detailed balance with unit sticking on RPBE//rev-vdW-DF2 predicts that CH3C(CH2)NH2 adsorbed on Ni/Si-terminated NiSi(111) (remark: the same calculation in rev-vdW-DF2 missed its lab check on binding energies) has a log10 k_des (s⁻¹) at 200 °C of 7.5, a log10 k_des (s⁻¹) at 300 °C of 9.5 and a log10 k_des (s⁻¹) at 400 °C of 11.0. r2SCAN molecular dynamics predicts that one impact of a neutral 25 eV Ar atom on structurally reorganized variant of NH2- and NH-bearing amorphous Si3N4 (incident along the normal, aimed at a point 0.1 Å from the highest Si atom, on a line that passes 0.60 Å from H 0.7 Å above the top and 0.66 Å from N at the top, slab at 0 K) (remark: one trajectory, not a mean; a learned potential made the glass) has a largest depth attained by Ar along the inward normal from the uppermost host atom (negative above it) of 0.25 angstrom, a projectile–H distance of closest approach of 1.61 angstrom, a projectile–N distance of closest approach of 1.78 angstrom and a projectile–Si distance of closest approach of 2.13 angstrom. RPBE on rescaled r2SCAN geometries gives a freestanding [100]-oriented nanowire, 1.2 nm in diameter, of TaP [I41md, tetragonal] (24 atoms per repeat, as Ta12P12, 300 K, current along the wire) (remark: not checked against measurements; functionals differ widely on its moments; another spin state competes; the k-mesh may miscount a channel) a G_ball of 5.86 G₀, a Sharvin conductance per unit area of 0.394 ×10¹⁵ S/m², a conductance per unit cross section relative to bulk in the ballistic limit of 7.81, a CRTA conductivity divided by the bulk value at identical τ of 3.83 and a percentage of ballistic conductance carried by majority-spin electrons of 57 %. PW6B95-D3(BJ)//ωB97X-D3(BJ) gives the gas-phase reaction Ru(C2H5)Cp(CO) + Si(OH)2(OSiH3)2 → RuH(OSi(OH)(OSiH3)2)(C2H5)Cp(CO) (second reactant: a molecular model of a geminal silanol; surface modeled: silica) (remark: not checked against measurements) an activation enthalpy at 298 K relative to the separated reactants on the singlet surface of 67.6 kJ mol⁻¹. rev-vdW-DF2 gives COS adsorbed on the clean RuAl(110) surface (coverage 1.00 per nm², reacted: split into CO (on Ru) and S (on Al and Ru), 1 S-C bond opened) (remark: the same calculation in r2SCAN+rVV10 missed its lab check; other products may be lower) a reaction energy for chemisorption from the gas, with reaction at the surface (negative = exothermic) of -3.95 eV. r2SCAN with a full core hole predicts that an O atom (neighbours Ga at 1.82 Å (which has 4 O), Zn at 1.95 Å (4 O), Zn at 1.98 Å (4 O), In at 2.48 Å (5 O)) in amorphous-phase InGaZnO4 (defect-free, quenched sample 4, 1 eV broadening, energy scale calibrated to ZnO's measured peak) (remark: not checked against measurements; a learned potential made the glass) has a cross section at the 1st of 4 maxima in the O K-edge NEXAFS spectrum of 1.03 Mb, a σ_abs at O K-edge peak 2 of 4 of 0.79 Mb, an O K-edge absorption cross section at the 3rd of 4 peaks of 0.60 Mb and an O K-edge XAS peak cross-section (peak 4 of 4) of 0.32 Mb. LAK on r2SCAN geometries gives N-doped 4H-SiC (P6₃mc, 1.0×10²¹ cm⁻³, 2.08% of Si sites substituted) (periodic array of neutral dopants, site beside 4 C (hexagonal), at the undoped r2SCAN lattice, site symmetry 3m, no spin-orbit coupling) (remark: not checked against measurements; another form is close in energy, and other methods may prefer it) a calculated mean energy of the second-lowest minority-spin impurity band in the gap (above the valence band edge) of 2.45 eV, a calculated bottom of the second-lowest minority-spin impurity band in the gap (above the valence band edge) of 2.42 eV, a calculated top of the second-lowest minority-spin impurity band in the gap (above the valence band edge) of 2.49 eV, a filling of the second-lowest minority-spin impurity band in the gap of 0.0 %, a share on N of the second-lowest minority-spin impurity band in the gap of 28 % and a weight of the second-lowest minority-spin in-gap impurity band on the atoms neighboring N of 34 %. RPBE//rev-vdW-DF2 gives the reaction MoCp2Cl2* + Si(CH3)3* → MoCp2Cl* + SiCl(CH3)3* on Mo(110) (remark: this method puts whole depositions too far uphill) a reaction energy for separately adsorbed reactants and products of -1.52 eV. rev-vdW-DF2//r2SCAN+rVV10 predicts that the removal of one surface atom as ZnBr2(g) on w-ZnO(10-10) (wurtzite) following HBr adsorption on the clean surface to θ = 3.0 nm⁻² (1.34 nm² cell) (remark: not checked against measurements; an upper bound) has a minimum removal energy over the sites sampled, any ligands coming from the surface of 3.53 eV. DD-PBE0 on HSE06 geometries predicts that interstitial B in c-BN (charge 0, spin 1/2, about C2v symmetry, nucleus: B with 4 N at 1.43 to 1.60 Å, 1.43 Å from the atom with the most spin, mean of 2 alike) has an a_iso(¹¹B) of -12.5 MHz, a b(¹¹B) (A∥ = a + 2b) of 2.41 MHz, an e²qQ/h for ¹¹B of 0.69 MHz and a ∫(ρ↑ − ρ↓) dV over the atom's Voronoi cell of -0.004 electrons. PBE0-D3(BJ)//ωB97X-D3(BJ) gives the gas-phase oxidative addition RhCp + CH3CH2I → Rh(C2H5)CpI (remark: the same calculation in ωB97M-V missed its lab check on activation energies; backside and radical paths weren't searched) an enthalpic barrier at 298 K from infinitely separated reactants along the triplet reaction path of -62.4 kJ mol⁻¹. rev-vdW-DF2//r2SCAN+rVV10 gives the etch step (*O)3Si(NH2) + HCl(g) → (*O)3SiCl + NH3(g) (HCl replacing NH2) on (101)-oriented α-cristobalite SiO2 with 4.9 single surface silanol groups per square nanometer (1.63 nm² cell) (remark: not checked against measurements; a lower adsorbed state, with the proton already passed, may exist) an energy change on adsorption of the intact reactant (negative if bound) of -0.47 eV. RPBE on rescaled r2SCAN geometries predicts that a free-standing 0.45 nm diameter [010] nanowire of TiSi [Pnma] (4 atoms per repeat, as Ti2Si2) (remark: this method missed its lab check on elements' work functions) has a workfunction ϕ of 3.71 eV. r2SCAN on PBEsol geometries predicts that randomly located nitrogen interstitial defects (N_i) in Cu [Fm-3m, cubic] (5.8 per 100 lattice sites) has an approx. Cu share of PDOS(EF) of 93 % and an approx. N share of PDOS(EF) of 7 %. transition-state theory on r2SCAN+rVV10 predicts that the reaction Na-O + H2O → Na-OH + H-O of one molecule with one Na-O bond in vitreous Na2Si2O5 (at one 2.23 Å bond picked as typical, with the attacked Na bonded to 5 O, and the leaving O to 1 Si and 3 Na at angles of 97°, 97° and 134° to the bond) (remark: not checked against measurements; a learned potential made the glass; other bonds change too; the search is unsure in glasses with a metal; includes the molecule's move from another atom, where it may react more easily; the attacked bond doesn't fully break; no tunnelling or back reaction) has a base-10 logarithm of the unimolecular rate constant in s⁻¹ for reaction of the pre-reactive complex at 400 °C of 0.9 and a base-10 logarithm of the unimolecular rate constant in s⁻¹ for reaction of the pre-reactive complex at 900 °C of 6.3. r2SCAN + harmonic transition-state theory gives an O vacancy near the interface of HfO2/SiO2 on Si(001) (0.7 Å into the amorphous SiO2 from interface 1, the upper (001) face of Si against SiO2, total charge 0, reaction: Si-Si + HF → Si-F + H-Si) (remark: one path at one site in one model; an end point may not be fully relaxed; the reactants have a lower arrangement; only H's modes are counted; no tunnelling; not checked against measurements) a forward kinetic isotope effect, kH/kD, at 125 °C of 4.2 and a forward kinetic isotope effect, kH/kD, at 400 °C of 2.5. PBEsol ΔSCF on r2SCAN geometries gives an O atom (bonded to 4 Hf at 2.15 to 2.40 Å; 4.3 Å into the monoclinic HfO2(010) from the electrode's outer plane) in a stack of monoclinic HfO2(010) slab contacted on both sides by TiN(001), with a surplus of 3.7 O atoms nm⁻² (remark: atoms' shifts narrowly missed their lab check; one small model of the interface; the oxide's binding energies are probably too high) a Fermi-level-referenced O 1s binding energy (calibrated with one measured line) of 531.15 eV. PBE0-D3(BJ) predicts that gaseous Ti(NMe2)2 has a permanent dipole moment of 0.48 D, a HOMO energy level of -4.34 eV, a calculated ΔE_HOMO-LUMO of 3.19 eV, a ZPE correction to the electronic energy of 424.3 kJ mol⁻¹, a standard absolute molar entropy, 298 K of 429 J/(mol K) and a harmonic frequency of the strongest IR band of 3002 cm-1. ωB97M-V//ωB97X-D3(BJ) predicts that the gas-phase dissociative ionization e⁻ + SnH2I2 → SnH2I + I⁺ + 2 e⁻ (remark: not checked against measurements) has a thermochemical onset at 0 K of 12.89 eV. ωB97M-V//ωB97X-D3(BJ) predicts that the gas-phase dissociation SiF3(hfac)⁻ → SiF2(hfac) + F⁻ (hfac: hexafluoroacetylacetonato) (remark: not checked against measurements) has a dissociation energy D_0 of 3.92 eV. B3LYP-D4/C-PCM with 12 explicit outer waters predicts that aqueous NO2⁻ (singlet; ligand, in any protonation state: nitrite) has an average number of hydrogen bonds donated to outer-sphere water molecules of 0.0 and a mean H-bond count with outer waters (solute as acceptor) of 5. ωB97M-V without VV10//ωB97X-D3(BJ) gives gaseous YCl3 (name: yttrium trichloride) (remark: not checked against measurements) a rotationally averaged electronic polarisability in the static limit of 11.7 Å3. DFT (r2SCAN) predicts that a Zn atom (bonded to 4 O; 2.87 Å from the defect) at an O vacancy holding one H (charge +1; as H on metal; the missing O was bonded to 1 In, 1 Ga and 2 Zn; nearest metals Zn at 1.6 Å, In at 2.0 Å, Ga at 2.5 Å, Zn at 3.1 Å and Zn at 3.3 Å) in a-InGaZnO (In:Ga:Zn = 1:1:2) (remark: such values missed their lab check; a learned potential made the glass; includes a lasting rearrangement of the glass) has a ⁶⁷Zn NMR quadrupolar coupling parameter C_Q of -34.6 MHz and an electric-field-gradient (EFG) asymmetry η of 0.26. DFT-LDA gives B1-phase Al0.83Sc0.17N with Lu occupying 16.7% of cation sites (stress-free, one quasi-random Al32Sc8Lu8N48 cell) (remark: the same calculation in HSE06 missed its lab check) a calculated VBM–CBM gap (counting any defect levels) of 0.91 eV. hybrid DFT (HSE06) gives oxygen vacancy with incorporated fluorine near the interface between amorphous HfO2 and the amorphous In3GaZn2O8 beneath it (0.8 Å into the amorphous HfO2 from interface 1) (remark: one site in one model; the defect moves or rebonds away from this site; a lower structure may be missing; not checked against measurements) a binding energy of F relative to a free F atom (positive if bound), Fermi level at the VBM of amorphous In3GaZn2O8 of 2.24 eV, a F binding energy with EF at midgap of a-In3GaZn2O8 (free-atom reference, positive = bound) of 3.37 eV and a F binding energy with EF at the conduction band edge of a-In3GaZn2O8 (free-atom reference, positive = bound) of 4.51 eV. r2SCAN-D4//PBE0-D3(BJ) predicts that the gas-phase reaction AsCl2(SH) → AsCl2 + SH (remark: not checked against measurements) has a bond dissociation enthalpy at 298 K of 240.4 kJ mol⁻¹. harmonic transition-state theory on optB88-vdW//rev-vdW-DF2 gives the reaction OH* → H* + O* on Ru(0001) precovered with 11.8 O per nm² (1.02 nm² cell) (remark: the same calculation in rev-vdW-DF2 missed its lab check on clean surfaces' barriers; the layer rearranges into a higher form than its reference, and a lower one may exist) a decadic logarithm of the forward rate coefficient in s⁻¹ at 200 °C of -0.4, a decadic logarithm of the forward rate coefficient in s⁻¹ at 300 °C of 1.9, a decadic logarithm of the forward rate coefficient in s⁻¹ at 400 °C of 3.6 and a log10 of the reverse rate constant in s⁻¹ at 300 °C, per site at unit coverages of 5.5. r2SCAN+rVV10 gives one Li adatom on unsupported graphene with one missing C atom, under 6% biaxial tension (where it lands) a q_Bader(Li) of 0.90 e, a m_Hirshfeld(Li) of 0.09 μ_B, a total magnetic moment of 3 μ_B and a shortest lithium–carbon distance of 2.13 angstrom. r2SCAN+rVV10 gives single Re adatom on a free-standing pristine 1H-MoTe2 monolayer (remark: this method missed its lab check) a ΔE at the most stable site vs. bulk Re of 2.88 eV and an ETS for penetration vs. bulk Re of 6.49 eV. HSE06-D3(BJ)//r2SCAN+rVV10 predicts that the reaction O-H* + MoCl5 → O-MoCl4* + HCl on amorphous Al2O3 with 7.2 OH per nm² (1.11 nm² cell) (remark: r2SCAN+rVV10 missed its lab check on barriers; a higher saddle may lie on the way; one patch of a glass that a learned potential made; other bonds change too; the slab has a lower form) has a ΔE‡ relative to the separated reactants of -1.45 eV. hybrid DFT (HSE06) gives a Si-site vacancy in sinoite (Si2N2O) (charge +1, spin 1/2, about C1 symmetry, nucleus: N with 3 Si at 1.72 to 1.74 Å, 2.48 Å from the atom with the most spin) (remark: the state is in doubt) a smallest-magnitude principal value of the ¹⁴N hyperfine tensor of 0.91 MHz, a principal component of A(¹⁴N) with the second-largest magnitude of 1.04 MHz, a ¹⁴N hyperfine A-tensor eigenvalue with the largest absolute value of 31.9 MHz and a core polarisation term of the ¹⁴N isotropic HFCC of -10.1 MHz. r2SCAN-D4//ωB97X-D3(BJ) predicts that MoOBr2⁻ formation by electron attachment to gas-phase MoOBr3 with loss of a neutral bromine atom (remark: not checked against measurements) has a thermochemical onset at 0 K of 1.05 eV.